Calculated properties

At the r²SCAN level, Au1 Ge1 Sb1 (space group P2_13) (using the AuSnSb cell parameters) shows a nearest-neighbor distance averaged over all atoms of 2.732 Å and an average Ge-site bond length (4 nearest neighbors) of 2.729 Å. According to r²SCAN, Hg1 Pd2 Pt8 Zn1 (space group I4/mmm) (using the Pt8Ni2ZnHg cell parameters) has a nearest-neighbor distance averaged over all atoms of 2.729 Å and an average Pd-site bond length (12 nearest neighbors) of 2.734 Å. According to r²SCAN, Cu1 Sr2 (space group I4/mmm) (using the Sr2Au cell parameters) has a nearest-neighbor distance averaged over all atoms of 3.290 Å and an average Cu-site bond length (8 nearest neighbors) of 3.290 Å. At the r²SCAN level, Br1 F3 Sn2 (space group Cmcm) (using the Sn2F3I cell parameters) shows a nearest-neighbor distance averaged over all atoms of 2.353 Å and an average Br-site bond length (15 nearest neighbors) of 3.727 Å. At the r²SCAN level, Ca1 Co2 Zr1 (space group P4/mmm) (using the CaZrIr2 cell parameters) shows a nearest-neighbor distance averaged over all atoms of 2.813 Å and an average Co-site bond length (13 nearest neighbors) of 3.016 Å. At the r²SCAN level, Ta4 Ti1 (space group R-3m) ((0001)-plane biaxial strain: -3.6%, cell clamped out of plane) shows a nearest-neighbor distance averaged over all atoms of 2.758 Å, a minimum first-shell distance around Ta of 2.754 Å and a largest Ta–ligand distance in the first coordination shell of 2.887 Å. At the r²SCAN level, Mo1 Ta1 W2 (space group Fm-3m) (using the TaNbW2 cell parameters) shows a nearest-neighbor distance averaged over all atoms of 2.794 Å and an average Mo-site bond length (8 nearest neighbors) of 2.794 Å. According to r²SCAN, BaCoIn3 (space group Pm-3m) (on the lattice of BaRuIn3) has a nearest-neighbor distance averaged over all atoms of 2.807 Å and an average Co-site bond length (6 nearest neighbors) of 2.593 Å. According to r²SCAN, rock-salt MgSe (space group Fm-3m) (+5.4% shear strain between [110] and [001]) has a nearest-neighbor distance averaged over all atoms of 2.732 Å, a minimum first-shell distance around Mg of 2.732 Å and a largest Mg–ligand distance in the first coordination shell of 2.733 Å. According to HSE, InVO4 (space group Cmcm) (+2.25% shear strain between [010] and [001]) has a nearest-neighbor distance averaged over all atoms of 1.766 Å, a minimum first-shell distance around O of 1.642 Å and a largest O–ligand distance in the first coordination shell of 1.766 Å. According to r²SCAN, Ti4IrZn3 (space group P4/mmm) (on the lattice of Sc4IrZn3) has a nearest-neighbor distance averaged over all atoms of 2.833 Å and an average Ti-site bond length (14 nearest neighbors) of 3.042 Å. At the r²SCAN level, Sb3 Se2 (space group R-3m) (using the Sb3Te2 cell parameters) shows a nearest-neighbor distance averaged over all atoms of 2.899 Å and an average Se-site bond length (6 nearest neighbors) of 3.340 Å. According to r²SCAN, In2 S1 Y2 (space group R-3m) ((0001)-plane biaxial strain: +2%, cell clamped out of plane) has a nearest-neighbor distance averaged over all atoms of 2.775 Å, a minimum first-shell distance around Y of 2.733 Å and a largest Y–ligand distance in the first coordination shell of 2.733 Å. According to r²SCAN, BaSrCu2S2F2 (space group P4mm) (+1.2% shear strain between [110] and [001]) has a nearest-neighbor distance averaged over all atoms of 2.450 Å, a minimum first-shell distance around Ba of 2.608 Å and a largest Ba–ligand distance in the first coordination shell of 2.620 Å. According to HSE, Au1 Cu1 Rb2 Se2 (space group C2/m) (using the Rb2AuCuTe2 cell parameters) has a nearest-neighbor distance averaged over all atoms of 2.823 Å and an average Se-site bond length (2 nearest neighbors) of 2.381 Å. At the HSE level, VBiO5 (space group C2/c) (on the lattice of VSbO5) shows a nearest-neighbor distance averaged over all atoms of 1.776 Å and an average Bi-site bond length (6 nearest neighbors) of 2.059 Å. According to r²SCAN, strontia (space group P6_3/mmc) (using the BaO cell parameters) has a nearest-neighbor distance averaged over all atoms of 2.619 Å and an average Sr-site bond length (5 nearest neighbors) of 2.687 Å. At the r²SCAN level, Cu1 Ga1 Mg1 Rh1 (space group F-43m) (using the MgRhPdGa cell parameters) shows a nearest-neighbor distance averaged over all atoms of 2.649 Å and an average Cu-site bond length (8 nearest neighbors) of 2.649 Å. According to GGA-PBEsol, Fe2CoGe (space group P4/mmm) (on the lattice of Fe2SiGe) has a nearest-neighbor distance averaged over all atoms of 2.423 Å and an average Co-site bond length (8 nearest neighbors) of 2.423 Å. According to r²SCAN, In2 N3 Sc1 (space group P-3m1) ((0001)-plane biaxial strain: -2.25%, cell clamped out of plane) has a nearest-neighbor distance averaged over all atoms of 2.261 Å, a minimum first-shell distance around N of 2.230 Å and a largest N–ligand distance in the first coordination shell of 2.295 Å. At the r2SCAN+rVV10 level, Sb1 Sn1 Te3 (space group P2_1/m) (using the GeSbTe3 cell parameters) shows a nearest-neighbor distance averaged over all atoms of 2.964 Å and an average Sn-site bond length (6 nearest neighbors) of 3.022 Å. According to HSE, Mg3BN3 (space group P63/mmc) (-3% biaxial strain in the (0001) plane, other dimensions held) has a nearest-neighbor distance averaged over all atoms of 1.715 Å, a minimum first-shell distance around B of 1.330 Å and a largest B–ligand distance in the first coordination shell of 1.330 Å. According to r²SCAN, Br6 La1 Rb3 (space group C2/m) (using the Rb3LaCl6 cell parameters) has a nearest-neighbor distance averaged over all atoms of 2.974 Å and a mean first-shell distance at the Br site of 2.881 Å. According to r²SCAN, 3C-carborundum ((111)-plane biaxial strain: +4.5%, cell clamped out of plane) has a nearest-neighbor distance averaged over all atoms of 1.900 Å, a minimum first-shell distance around Si of 1.900 Å and a largest Si–ligand distance in the first coordination shell of 1.958 Å. According to r²SCAN, Cu1 In1 Pd1 (space group C2/m) (using the PtPdIn cell parameters) has a nearest-neighbor distance averaged over all atoms of 2.761 Å and an average Cu-site bond length (12 nearest neighbors) of 2.860 Å. According to r²SCAN, hcp Cd (space group P63/mmc) (-2.25% uniaxial strain along [11-20], other dimensions held) has a nearest-neighbor distance averaged over all atoms of 2.910 Å and a minimum first-shell distance around Cd of 2.910 Å. At the HSE level, F6 Mo1 Na1 Tl2 (space group Fm-3m) ((111)-plane biaxial strain: +2%, cell clamped out of plane) shows a nearest-neighbor distance averaged over all atoms of 2.298 Å, a minimum first-shell distance around Na of 2.354 Å and a largest Na–ligand distance in the first coordination shell of 2.354 Å. According to r2SCAN+D3(BJ), Hf2 Se3 Ta1 Te3 (space group P3m1) ((0001)-plane biaxial strain: -4.5%, cell clamped out of plane) has a nearest-neighbor distance averaged over all atoms of 2.701 Å, a minimum first-shell distance around Se of 2.590 Å and a largest Se–ligand distance in the first coordination shell of 2.632 Å. According to GGA-PBEsol, DyMn2GeSi (space group I4mm) (on the lattice of LaMn2GeSi) has a nearest-neighbor distance averaged over all atoms of 2.533 Å and an average Dy-site bond length (16 nearest neighbors) of 3.220 Å. According to r²SCAN, Ba2SnGe (space group Amm2) (+2.25% biaxial strain in the (001) plane, other dimensions held) has a nearest-neighbor distance averaged over all atoms of 3.241 Å, a minimum first-shell distance around Ge of 2.864 Å and a largest Ge–ligand distance in the first coordination shell of 2.864 Å. According to HSE, Zn2GeO4 (space group Cmmm) (on the lattice of Zn2SnO4) has a nearest-neighbor distance averaged over all atoms of 1.946 Å and an average Ge-site bond length (6 nearest neighbors) of 2.009 Å. At the GGA-PBEsol level, SnCd3STe3 (space group Pm) (on the lattice of SnGe3STe3) shows a nearest-neighbor distance averaged over all atoms of 2.801 Å and a mean first-shell distance at the Cd site of 2.888 Å.